With LAK on r2SCAN geometries, we obtain for an O atom (bonded to 1 In, 1 Ga and 2 Zn; 3.32 Å from the defect) at an O vacancy holding two H (charge 0; as two H on metals; the missing O was bonded to 4 Zn; nearest metals Zn at 1.8 Å, Zn at 2.1 Å, Zn at 2.4 Å, Zn at 2.8 Å and Ga at 3.4 Å) in amorphous phase of In-Ga-Zn-O with 1:3:6 cation stoichiometry (remark: such values missed their lab check; a learned potential made the glass) a ¹⁷O quadrupole coupling constant (C_Q) of -3.31 MHz.

With HSE06 on r2SCAN geometries, we obtain for an O atom (bonded to 3 Ga at 1.84 to 1.98 Å) in amorphous phase of In-Ga-Zn-O with 1:4:1 cation stoichiometry (pristine, quenched model 8) (remark: such values missed their lab check; a learned potential made the glass) a ¹⁷O quadrupole coupling constant (C_Q) of 5.72 MHz.

With HSE06 on r2SCAN geometries, we obtain for an O atom (bonded to 1 Ga and 3 Zn at 1.88 to 2.42 Å) in amorphous ternary oxide containing gallium and zinc in a mole ratio of 1 to 2 (pristine, quenched model 7) (remark: such values missed their lab check; a learned potential made the glass; the sign means little, as η is near 1) a ¹⁷O quadrupole coupling constant (C_Q) of 4.00 MHz.

Calculations on an O atom (bonded to 4 Zn; 3.02 Å from the defect) at an O vacancy with one H 3.7 Å away (charge -1; as H on metal; the missing O was bonded to 4 Zn; the metals nearest to the vacant site are Zn at 1.3 Å, Zn at 1.7 Å, Zn at 1.7 Å, Zn at 2.8 Å and In at 3.3 Å) in amorphous ternary oxide containing indium and zinc in a mole ratio of 1 to 3 with HSE06 on r2SCAN geometries (remark: such values missed their lab check; a learned potential made the glass; it may ionize in a larger cell; metals trap two of the electrons, and in HSE06 such forms are almost never as stable as charge +1; includes a lasting rearrangement of the glass) yield a ¹⁷O quadrupole coupling constant (C_Q) of 2.83 MHz.

Calculations on an O atom (bonded to 4 Zn at 1.95 to 2.01 Å) in amorphous ternary oxide containing indium and zinc in a mole ratio of 1 to 2 (pristine, quenched model 7) with DFT-r2SCAN (remark: such values missed their lab check; a learned potential made the glass) yield a ¹⁷O quadrupole coupling constant (C_Q) of 2.69 MHz and a η (EFG) of 0.72.

With LAK on r2SCAN geometries, we obtain for an O atom (bonded to 3 Ga; 3.24 Å from the defect) at an O vacancy with two H 4.0 and 5.8 Å away (charge +2; as one H on metal and a hydroxyl; the missing O was bonded to 3 Ga; the metals nearest to the vacant site are Ga at 2.1 Å, Ga at 2.2 Å, Ga at 2.6 Å, Ga at 2.8 Å and Ga at 3.0 Å) in amorphous In-Ga oxide (In:Ga = 1:5) (remark: such values missed their lab check; a learned potential made the glass; includes a lasting rearrangement of the glass) a ¹⁷O quadrupole coupling constant (C_Q) of 4.84 MHz.

With HSE06 on r2SCAN geometries, we obtain for an O atom (bonded to 3 In; 2.97 Å from the defect) at an O vacancy (charge +2; the missing O was bonded to 3 In and 1 Zn; nearest metals In at 2.3 Å, In at 2.3 Å, Zn at 2.5 Å, In at 2.5 Å and Ga at 3.4 Å) in amorphous phase of In-Ga-Zn-O with 3:2:1 cation stoichiometry (remark: such values missed their lab check; a learned potential made the glass; includes a lasting rearrangement of the glass; the sign means little, as η is near 1) a ¹⁷O quadrupole coupling constant (C_Q) of -4.26 MHz.

With LAK on r2SCAN geometries, we obtain for an O atom (bonded to 1 Ga and 3 Zn; 2.48 Å from the defect) at interstitial H (charge -1; as H on metal; nearest metals Zn at 1.5 Å, Zn at 2.0 Å, Zn at 2.7 Å, Zn at 2.8 Å and Zn at 3.0 Å) in amorphous ternary oxide containing gallium and zinc in a mole ratio of 1 to 5 (remark: such values missed their lab check; a learned potential made the glass; usually not the lowest form at this charge) a ¹⁷O quadrupole coupling constant (C_Q) of 0.99 MHz.

Calculations on an O atom (bonded to 2 In and 2 Zn at 2.04 to 2.21 Å) in amorphous ternary oxide containing indium and zinc in a mole ratio of 1 to 1 (pristine, quenched model 7) with HSE06 on r2SCAN geometries (remark: such values missed their lab check; a learned potential made the glass) yield a ¹⁷O quadrupole coupling constant (C_Q) of -3.72 MHz.

With LAK on r2SCAN geometries, we obtain for an O atom (bonded to 2 In and 1 Ga; 2.99 Å from the defect) at an O vacancy (charge +2; the missing O was bonded to 1 In and 2 Ga; nearest metals Ga at 2.0 Å, In at 2.6 Å, Zn at 2.8 Å, Ga at 2.8 Å and Ga at 3.2 Å) in low-density a-InGaZnO4 model with ρ = 5.24 g·cm⁻³ (remark: such values missed their lab check; a learned potential made the glass; includes a lasting rearrangement of the glass) a ¹⁷O quadrupole coupling constant (C_Q) of 3.34 MHz.

Calculations on an O atom (bonded to 2 In and 2 Zn; 3.47 Å from the defect) at an O vacancy holding one H (charge -1; as H on metal; the missing O was bonded to 2 In and 2 Zn; nearest metals Zn at 1.7 Å, Zn at 2.0 Å, In at 2.3 Å, In at 2.4 Å and Ga at 3.5 Å) in amorphous phase of In-Ga-Zn-O with 5:1:3 cation stoichiometry with HSE06 on r2SCAN geometries (remark: such values missed their lab check; a learned potential made the glass; it may ionize in a larger cell; metals trap two of the electrons, and in HSE06 such forms are almost never as stable as charge +1) yield a ¹⁷O quadrupole coupling constant (C_Q) of -2.55 MHz.

Calculations on an O atom (bonded to 3 In and 1 Zn; 3.40 Å from the defect) at an O vacancy (charge +2; the missing O was bonded to 3 In; nearest metals In at 2.3 Å, In at 2.4 Å, In at 2.5 Å, Zn at 3.2 Å and In at 3.4 Å) in amorphous phase of In-Ga-Zn-O with 2:1:2 cation stoichiometry with HSE06 on r2SCAN geometries (remark: such values missed their lab check; a learned potential made the glass; includes a lasting rearrangement of the glass) yield a ¹⁷O quadrupole coupling constant (C_Q) of -3.36 MHz.